Calculated properties

H–Si(100)(2×1) with one Si–H bond per dimer atom, band of the bend of SiH bonded to three Si (10 modes per cell) at the reacting site before the step Si-H* + Hf(MeCp)2Me(OMe) → Si-Hf(MeCp)2(OMe)* + CH4, 1.2 nm² cell / DFT (PBEsol) (remark: not checked against measurements; rough, from few k-points) / sum of the two in-plane components of the infrared intensity per cell 2900 km/mol
gaseous Ru(cod), name: (1,5-cyclooctadiene)ruthenium / G0W0@ωB97X-D3(BJ)//ωB97X-D3(BJ) (remark: not checked against measurements) / BE of occupied level 1 (levels counted from the highest, degeneracies grouped) 6.3 eV / BE of occupied level 2 (levels counted from the highest, degeneracies grouped) 7.2 eV / BE of occupied level 3 (levels counted from the highest, degeneracies grouped) 7.9 eV / BE of occupied level 4 (levels counted from the highest, degeneracies grouped) 9.1 eV / BE of occupied level 5 (levels counted from the highest, degeneracies grouped) 9.2 eV / BE of occupied level 6 (levels counted from the highest, degeneracies grouped) 10.9 eV